The (1-10) surface of Mg5Zn11O(OH)15F15 (P1) was studied in DFT (r2SCAN), where its surface energy equals 0.60 J/m2.
a (210)-oriented Co2SiP surface (P2_1/c) (spin-paired calculation) was studied in DFT (r2SCAN), where its surface energy equals 1.97 J/m2.
Within DFT (r2SCAN), the (001) surface of Y5Rh4Ge10 (P4/mbm) is found to have a surface energy of 1.47 J/m2.
Within DFT (r2SCAN), a (041)-oriented YPdIn2 surface (Cmcm) is found to have a surface energy of 1.10 J/m2.
a (10-10)-oriented CaCu5-type YCo5 surface was studied in DFT (r2SCAN), where its surface energy equals 1.88 J/m2.
a (310)-oriented spinel Y2MgSe4 surface was studied in DFT (r2SCAN), where its surface energy equals 0.65 J/m2.
The (101) surface of VO(AsO4) (Pnma) was studied in r²SCAN+rVV10, where its surface energy equals 0.66 J/m2.
a (130)-oriented Tl2WO6 surface (Pbcn) was studied in DFT (r2SCAN), where its surface energy equals 0.79 J/m2.
The (11-20) surface of In3Ga2As5 (R3m) was studied in r²SCAN+rVV10, where its surface energy equals 0.69 J/m2.
a (001)-oriented Sr3Sc2N4 surface (Pnna) was studied in DFT (r2SCAN), where its surface energy equals 0.72 J/m2.
Within r²SCAN+rVV10, the (100) surface of Ta5S8 (C2/m) is found to have a surface energy of 0.22 J/m2.
Within DFT (r2SCAN), a (13-41) slab of Ca4Ga6O12(O2) (R3m) (remark: may be polar) is found to have a surface energy of 1.29 J/m2.
Within DFT (r2SCAN), a (310)-oriented cubic SrTaO3 surface is found to have a surface energy of 1.16 J/m2.
Within DFT (r2SCAN), a (11-21)-oriented HfTaSi surface (P-62m) is found to have a surface energy of 2.25 J/m2.
Within DFT (r2SCAN), a (0001)-oriented Mg9W12(OH)2S24Cl16 surface (P3) (alternative termination) is found to have a surface energy of 0.03 J/m2.
Within DFT (r2SCAN), a (411)-oriented Si27As4 surface (I-43m) (remark: may be polar) is found to have a surface energy of 1.43 J/m2.
a (0001)-oriented RaHf2N3 surface (P-3m1) was studied in DFT (r2SCAN), where its surface energy equals 0.33 J/m2.
The (110) surface of Ag3PO4 (P-43n) was studied in DFT (r2SCAN), where its surface energy equals 0.46 J/m2.
Within r²SCAN+rVV10, the (0001) surface of CsLa2YTe4 (R-3m) (another cut) is found to have a surface energy of 0.60 J/m2.
Within DFT (r2SCAN), a (210)-oriented Zr4Ni5Sn4 surface (P-43m) is found to have a surface energy of 1.93 J/m2.
Within DFT (r2SCAN), a (100)-oriented Fe4Pt3Au surface (I4/mmm) is found to have a surface energy of 2.07 J/m2.
a (0001)-oriented Pd2Te3S surface (P-3m1) was studied in r²SCAN+rVV10, where its surface energy equals 0.35 J/m2.
A (01-12) slab of lanthanum lutetium oxide (LaLuO3) (R-3) was studied in DFT (r2SCAN), where its surface energy equals 0.97 J/m2.
Within DFT (r2SCAN), a (104)-oriented LaRh2Si2 surface (I4/mmm) is found to have a surface energy of 1.46 J/m2.
a (100)-oriented La2AlIrO6 surface (P2_1/c) was studied in DFT (PBEsol), where its surface energy equals 1.57 J/m2.
a (11-1)-oriented Hf9Ta7N24 surface (P2) was studied in DFT (r2SCAN) (remark: may be polar), where its surface energy equals 1.41 J/m2.
a (001)-oriented CuZn2InSe4 surface (I-42m) was studied in DFT (r2SCAN), where its surface energy equals 0.55 J/m2.
a (001)-oriented CaPaSb2 surface (I4_1/amd) was studied in DFT (r2SCAN), where its surface energy equals 0.60 J/m2.
Within DFT (r2SCAN), a (11-2)-oriented Na8SrZnW2N8 surface (C2) (remark: perhaps lowered by a distortion) is found to have a surface energy of 0.79 J/m2.
Within DFT (r2SCAN), a (101)-oriented FePt2Cu surface (P4/mmm) is found to have a surface energy of 2.15 J/m2.
a (01-12)-oriented alpha-aluminium trifluoride surface was studied in DFT (r2SCAN) (remark: may be polar), where its surface energy equals 2.74 J/m2.
a (001)-oriented Sc2Ru surface (I4/mmm) was studied in DFT (r2SCAN), where its surface energy equals 0.85 J/m2.